At the r2SCAN meta-GGA level, a (10-10)-oriented surface of hexagonal Ca3Mg4 (space group P63/m) (thickness t = 8.1 Å) shows an average nearest-neighbor distance of 3.225 Å, a z_max − z_min of the slab's atomic positions of 7.592 Å and a closest atom–atom distance of 3.031 Å.